DFT results

r2SCAN-D4//ωB97X-D3(BJ) gives the gas-phase dissociative ionization e⁻ + GaF → Ga + F⁺ + 2 e⁻ (remark: not checked against measurements) a 0 K thermochemical limit for the reaction of 23.52 eV.
DFT (r2SCAN) gives Cd on Si's site in zinc-blende SiGe (space group F-43m) (an ordered alloy, in its lowest form at each charge) (remark: not checked against measurements) a lowest principal elastic dipole moment at charge -1 and EF = Ev (positive sign: defect expands the lattice) of 0.9 eV, a median eigenvalue of Pij for q = -1 and EF = Ev (positive = lattice expansion) of 8.4 eV and a maximum eigenvalue of the elastic dipole tensor Pij for q = -1 and EF = E_VBM (positive = expansive) of 8.4 eV.
PBEsol (partly with r2SCAN force constants) + T-matrix and Boltzmann transport gives Ge on B's site in zinc-blende BP (space group F-43m) (charge +1, no free-carrier scattering) (remark: the same calculation in r2SCAN missed its lab check on dopants that give free carriers; from a small supercell, whose images affect the defect strongly) a defect concentration for a 10% reduction in lattice thermal conductivity at 300 K of 1.4e+18 cm⁻³ and a defect concentration for a 50% reduction in lattice thermal conductivity at 300 K of 3.5e+19 cm⁻³.
rev-vdW-DF2 gives the reaction Mo(CH2CHCH2)Cp(CO)* → Mo(CH2CHCH2)(Cp)* + CO* on Mo(111) (remark: this method puts whole depositions too far uphill) a surface reaction energy ΔE, each adsorbate in its own cell of -0.22 eV.
r2SCAN+rVV10 gives the reaction C2H2(g) → C2H2* (addition to dangling bonds; one C atom bonds to each site) at the two atoms of one dimer (bare Si and bare Si) on clean Si(001)-(2×1) (2.36 nm² surface cell) (remark: one of the step's bonds has already formed) a zero-point vibrational energy (ZPVE) correction to the adsorption energy of the reactant before it reacts of 0.02 eV.
detailed balance with unit sticking on rev-vdW-DF2 predicts that Al(N(CH3)2)2(EtCp) adsorbed on Al/Ni-terminated NiAl(110) (remark: this method missed its lab check on binding energies) has a log10(kd/s⁻¹) for desorption at 200 °C of -5.4, a log10(kd/s⁻¹) for desorption at 300 °C of -0.8 and a log10(kd/s⁻¹) for desorption at 400 °C of 2.4.
transition-state theory on r2SCAN+rVV10 gives bis(dimethylamino)dimethylsilane adsorbed on a-HfO2 with a surface OH coverage of 6.7 per nm² (1.19 nm² supercell, gas pressure 10 Pa) (remark: not checked against measurements; one patch of a glass that a learned potential made) a common logarithm of the fraction of sites occupied by the intact molecule at equilibrium at 250 °C, disregarding reactions of -5.0.
optB88-vdW//rev-vdW-DF2 gives MoOCl2(ads) → MoCl2(ads) + O(ads) on tetragonal MoSi2(110) (Mo/Si termination) (remark: the same calculation in rev-vdW-DF2 missed its lab check) a transition-state energy relative to the adsorbed reactant of 0.80 eV.
B2GP-PLYP-D3(BJ)//ωB97X-D3(BJ) gives gaseous BMe(OMe) (name: methoxo(methyl)boron) (remark: not checked against measurements) a vertical ionization energy of 7.34 eV, an adiabatic ionisation energy of 5.65 eV, an adiabatic electron affinity (EA_a) of 0.06 eV and a VDE (anion) of 0.31 eV.
LAK + Landauer transport predicts that the Mo/W2B/Mo sandwich with bcc (110) leads and ~10 Å of melt-quenched W2B (small samples, N = 3, lowest-energy one taken, film stack named from the bottom layer upward, close-packed directions parallel) (remark: the same calculation in r2SCAN missed its lab check on sharp joins of pure metals; a learned potential made the glass) has an area-specific resistance of 2.48 fΩ m², a mean electron reflection probability of 73.5 % and a Landauer conductance divided by cross-sectional area of 0.2960 ×10¹⁵ S/m².
transition-state theory on rev-vdW-DF2//r2SCAN+rVV10 predicts that the reaction O-H* + SiH(NMe2)3 → O-Si(NMe2)3* + H2 (SiH(NMe2)3 = tris(dimethylamino)silane) on methylated amorphous SiO2 with 2.8 × 10¹⁴ Si-CH3/cm² and 1.4 × 10¹⁴ OH/cm² (SiOCH model) (1.45 nm² supercell, gas pressure 10 Pa) (remark: this method missed its lab check on sticking probabilities; one patch of a glass that a learned potential made; the slab may have a lower form; with estimated vibrations) has a decadic logarithm of the rate coefficient in s⁻¹ for reaction out of the adsorbed state at 250 °C of -5.2.
DFT (r2SCAN) gives a-In-Ga-Zn-O (In:Ga:Zn = 1:4:1) containing an O_i defect (site optimized at q = 0 to a peroxide unit, with Ga neighbors 1.95 and 2.09 Å from one O and 1.92 and 1.96 Å from the other) (remark: a learned potential made the glass; not checked against measurements, and a related check on crystals missed; a single hole may be bound too weakly; one site in one model) a (0/-) acceptor level below the conduction band of 1.27 eV, a (-/2-) double acceptor level below the conduction band of 1.32 eV, a (0/-) acceptor level above the valence band of 0.29 eV and a (-/2-) double acceptor level above the valence band of 0.24 eV.
ωB97M-V//ωB97X-D3(BJ) gives gaseous NEt3 (name: triethylamine) a ΔE for cation relaxation from the neutral equilibrium structure of -0.63 eV.
rev-vdW-DF2 gives gaseous Sn2(OiPr)2Cl2 (from the crystal with space group P21/c, 2 formula units per primitive cell) a net dipole moment of 0.00 D, a lowest harmonic frequency ω_min of 14 1/cm, an average tin–chlorine bond length of 2.444 Å and an average tin–oxygen bond length of 2.171 Å.
HSE06 (partly with r2SCAN force constants) + T-matrix and Boltzmann transport gives interstitial Mg (Mg_i) in zincblende indium(III) phosphide (q = +2, defect density 1×10²⁰ cm⁻³, without phonon-carrier scattering) (remark: the same calculation in r2SCAN missed its lab check on dopants that give free carriers; the defect's scattering is probably a little low) a thermal conductivity (lattice part, 200 K) of 47.6 W m-1 K-1, a thermal conductivity (lattice part, 400 K) of 26.2 W m-1 K-1 and a thermal conductivity (lattice part, 600 K) of 18.1 W m-1 K-1.
B2GP-PLYP-D3(BJ)//ωB97X-D3(BJ) predicts that the gas-phase ion-pair dissociation e⁻ + TeI2 → TeI⁺ + I⁻ + e⁻ (remark: not checked against measurements) has a 0 K thermochemical limit for the reaction of 6.95 eV.
DFT (LDA) gives Al0.67Sc0.33N (wurtzite), La content 2.08% of cation sites (stress-free, Al31Sc16LaN48 SQS supercell, one configuration) (remark: not checked against measurements) an a of 3.262 Å and a c-axis lattice constant of 4.939 Å.
r2SCAN-D4//PBE0-D3(BJ) gives the gas-phase reaction Al(N(CH3)2)2Cl → Al(N(CH3)2)(CH3N)Cl + CH3 (remark: not checked against measurements) a reaction enthalpy at 298 K of 326.7 kJ mol⁻¹.
PBEsol ΔSCF on r2SCAN+rVV10 geometries predicts that a surface In atom (bonded to 3 O, and to O of the adsorbate; 1.5 Å below the adsorbate-free surface's top heavy atom) beside reacted H2O (split into OH (on Ga and In) and H (on O)) on pristine am-InGaZnO4 surface (θ = 0.86 nm⁻²) (remark: its lab check passed, but had no case like this; one small patch, and a learned potential made the glass; other products may be lower) has an In 3d5/2 binding energy shift relative to the substrate peak of 0.78 eV.
r2SCAN with HSE06 band edges gives interstitial Pt (Pt_i) in monoclinic gallium(III) oxide (remark: a lower state may be missing; spin-orbit coupling matters here, and is left out; less sure for a partly filled d or f shell; the host's gap may be too narrow) a (2+/0) transition level above the valence band of 2.42 eV and a (2+/0) transition level below the conduction band of 1.78 eV.
PBE0-D3(BJ)//ωB97X-D3(BJ) predicts that the gas-phase ion-pair formation e⁻ + SnCl2(NEt2) → SnCl(NEt2)⁺ + Cl⁻ + e⁻ (remark: not checked against measurements) has a 0 K thermochemical limit for the reaction of 6.31 eV.
r2SCAN + Landauer transport gives W at the (11-24)[1-100] symmetric tilt grain boundary in hcp Ru (substituting for Ru, 3.1 solute atoms per nm²) (remark: this method missed its lab check on pure metals' clean boundaries; may not be converged) a ΔRA relative to the clean boundary of 0.008 fΩ m², an area-specific resistance of 0.751 fΩ m², a mean electron reflection probability of 57.0 % and a Landauer conductance divided by cross-sectional area of 0.7584 ×10¹⁵ S/m².
ωB97X-D3(BJ) predicts that gaseous Zn(OiPr)⁻ (singlet, anion of: isopropoxozinc) has a zero-point energy EZP of 2.610 eV.
DFT (r2SCAN) gives the 78 O atoms in amorphous indium zinc oxide with an atomic In:Zn ratio of 1:5 (defect-free quenched configuration #1) (remark: not checked against measurements; a learned potential made the glass) a mean initial-state O 1s core-level shift (CLS) of the 9 sites with 2 In and 2 Zn nearest neighbours, relative to the mean binding energy of all O sites of 0.07 eV, a mean initial-state O 1s core-level shift (CLS) of the 4 sites with 1 In and 2 Zn nearest neighbours, relative to the mean binding energy of all O sites of -0.46 eV, a mean initial-state O 1s core-level shift (CLS) of the 32 sites with 1 In and 3 Zn nearest neighbours, relative to the mean binding energy of all O sites of 0.04 eV, a mean initial-state O 1s BE shift of the 25 atoms with 4 Zn nearest neighbors (vs. the overall O mean) of -0.04 eV and a mean initial-state O 1s BE shift of the 3 atoms with 5 Zn nearest neighbors (vs. the overall O mean) of 0.30 eV.
PBE0-D3(BJ)//ωB97X-D3(BJ) predicts that the gas-phase ion-pair dissociation e⁻ + IrO2H2 → Ir(O)H2⁺ + O⁻ + e⁻ (remark: not checked against measurements) has a 0 K thermochemical limit for the reaction of 12.41 eV.
B3LYP-D4/C-PCM predicts that the third transition state in the aqueous cleavage of the Si-N bond of Si(NH2)(OH)2-NH2 (a cluster model of silicon nitride) by water (3 further explicit waters, in pure water, associative path; at this point: 2 H transfers) has a Si–N distance to the leaving group of 1.961 Å and an imaginary-mode frequency νi (magnitude) of 876 1/cm.
r2SCAN+rVV10 predicts that a vacuum-separated ZrO2 (111) slab containing 5 cation planes and constructed from the non-centrosymmetric orthorhombic structure (space group Pca2_1) (polar axis [001], H2O-covered surfaces (5 H2O/46 Å² each)) (remark: not checked against measurements) has an effective coordination number in cation layer 1, counted from the positively polarized surface of 6.3, an effective coordination number in cation layer 2, counted from the positively polarized surface of 6.4, an effective coordination number in cation layer 3, counted from the positively polarized surface of 6.5, an effective coordination number in cation layer 4, counted from the positively polarized surface of 6.5 and an effective coordination number in cation layer 5, counted from the positively polarized surface of 6.5.
r2SCAN molecular dynamics predicts that one impact of a neutral 6.8 eV Xe atom on bare Pt(111) (incident at 30° from the normal, on a line that passes 0.85 Å from Pt at the top and 1.93 Å from Pt at the top, slab at 0 K, depths below the host's highest atom, negative above it) (remark: one trajectory, not a mean) has a shortest projectile–atom distance in the 1.3 fs snapshot of 4.43 Å, a shortest projectile–atom distance in the 24 fs snapshot of 3.80 Å, a shortest projectile–atom distance in the 44.4 fs snapshot of 3.27 Å, a shortest projectile–atom distance in the 64.9 fs snapshot of 2.79 Å, a shortest projectile–atom distance in the 86.4 fs snapshot of 2.43 Å and a shortest projectile–atom distance in the 118.6 fs snapshot of 2.17 Å.
DFT (LDA) predicts that rutile-structured TiO2 ((101) film strained 50% of the way to the lattice of MoO2, space group P1, the ideal rutile cell's axes, single domain at 0 K and fixed strain) (remark: the same calculation in r2SCAN+rVV10 missed its lab check; its symmetry isn't settled; undoped rutile TiO2 comes out much too soft) has a cross-plane relative permittivity εr from the D–E chord between ±1 MV/cm of 321, an out-of-plane induced polarization at 1 MV/cm (stiffer sense) of 28.14 μC/cm2 and a stored energy density at an out-of-plane field of 1 MV/cm in the stiffer direction of 10.91 J/cm³.
DFT (LDA) gives the perovskite phase of NdScO3 (Pnma phase, no external stress, a ≤ b ≤ c in pseudocubic notation) (remark: the same calculation in PBEsol on the r2SCAN+rVV10 structure missed its lab check) an ion-clamped dielectric constant in the a direction of 4.81, an ε^∞_bb of 5.05 and an optical-frequency dielectric constant for E ∥ c of 5.05.
PBE0-D3(BJ)/SMD//B3LYP-D4 gives the aqueous cleavage of the Si-O bond of SiH2(OSiH3)-OSiH3 (a cluster model of hydrogen silsesquioxane) by water (helped by H3PO4) (explicit solvation by 3 further H2O, 1 mol dm⁻³ etchant, by an associative mechanism) (remark: this method missed its lab check) a free energy of activation ΔG_act (25 °C, max. rise from reactants or any prior minimum) of 70.7 kJ mol⁻¹ and a log10 of the reaction rate per bond in 1/s from the Eyring equation at 25 °C with 1 M etchant of 0.4.
scalar-relativistic CCSD(T) gives an isolated pair of neutral Cl and V atoms (lowest electronic state found, head-on collision, by centre-of-mass energy) (remark: not checked against measurements; less sure, as one determinant describes the pair poorly) a closest-approach distance at 1 eV of 1.636 Å, a closest-approach distance at 3 eV of 1.566 Å, a closest-approach distance at 10 eV of 1.410 Å and a closest-approach distance at 1000 eV of 0.4685 Å.